hybrid DFT (HSE06) gives tetragonal MgCl2 [P42/mnm] a density of 2.400 g/cm³, a mean distance to the nearest neighbour of 2.483 Å, a lattice constant a of 5.962 Å, a lattice constant c of 3.707 Å and a mean distance from the Mg site to its 6 nearest neighbours of 2.510 Å. In experiments on MgCl2 (rhombohedral, R-3m), the density is 2.32 g/cm³.
DFT (PBEsol) gives hexagonal HfPdNiAl [P63mc] an elastic constant C33 of 266.3 GPa, an elastic constant C44 of 56.50 GPa, a Poisson's ratio (Hill average) of 0.334, a longitudinal speed of sound in a polycrystal of 5.006 km/s, a transverse speed of sound in a polycrystal of 2.500 km/s and an elastic Debye temperature of 336.1 K.